First-principles data

Compound & Space group & Functional & net spin moment [Bohr magnetons per atom] \\
\hline
MnFeSe$_{2}$ & I$\bar{4}$2d & r²SCAN & 0.25 \\
Li$_{2}$BeO$_{2}$ & Pmma & r²SCAN & 0.00 \\
LiPbMnTa$_{2}$S$_{5}$ & P3m1 & r²SCAN & 0.00 \\
ZrWN$_{2}$ & Pnma & r²SCAN & 0.00 \\
TaLaBaO5 & P-1, no. 2 & r²SCAN & 0.00 \\
LaAuRuO$_{4}$ & P2/c & r²SCAN & 0.00 \\
Mn$_{2}$Pd$_{3}$S$_{6}$ & P$\bar{3}$m1 & r²SCAN & 0.00 \\
LiMoO$_{2}$ & I4$_{1}$/amd & r2SCAN+U & 0.00 \\
BaSc$_{2}$O$_{4}$ & Pnma & r²SCAN & 0.00 \\
Ir2Au3 & R-3m & r²SCAN & 0.00 \\
HfTa$_{2}$N$_{4}$H$_{2}$ & R$\bar{3}$m & GGA-PBEsol & 0.00 \\
CuGe$_{2}$As$_{3}$ & Cc & r²SCAN & 0.00 \\